Calculated properties

rVV10 run on SnZrS2Se2 [P-1], Bi_Sn, 1 in 4 finished: substitution energy = 0.53 eV
HSE06 hybrid DFT run on NaSbSeS [P2/m] finished: theoretical density = 4.385 g/cm^3, nearest-neighbor distance averaged over all atoms = 2.831 Å, lattice constant a = 6.969 Å, length of lattice vector b = 4.023 Å, c lattice constant = 7.290 Å, lattice parameter β (conventional cell) = 108.6 deg
HSE06 hybrid DFT run on CuPt2Co2 [Imm2], (110) slab, 4.3 Å film (remark: doubtful: the run may have ended in a false, metastable or unconverged electronic or spin state) finished: magnetization M = 0.97 Bohr magnetons per atom
Stillinger-Weber (force field) run on CdHg4Se4Te [I-4m2] finished: bulk modulus K = 49 GPa
r2SCAN meta-GGA run on yttrium hypocarbide [Fd-3m], (001) slab, 5.1 Å film finished: computed band gap = 0.00 eV [lab value: bulk Y2C (R-3m): band gap = 0 eV (metallic, no gap)]
HSE06 hybrid DFT run on Bi2Sb2Se3Te3, S_Se (3-fold site) in a sheet, 1 in 6 finished: computed widest band gap in the vicinity of the Fermi level = 0.855 eV, computed gap between the highest occupied and lowest unoccupied levels = 0.855 eV
r2SCAN meta-GGA run on wolframite-type ScTaO4 [P2/c], Ni substituting for Ta, 1 in 4 finished: substitution energy = 10.76 eV
HSE06 hybrid DFT run on CsO4Br [I41/amd], (001) slab, 11.1 Å film finished: E_surf = 0.08 J m⁻²